Calculated properties

We ran MACE-MPA-0 (machine-learned potential) on Pt₂CuZn₅ [I4/mmm, no. 139] (remark: without LO-TO splitting) and found that its top optical phonon is 200 cm-1.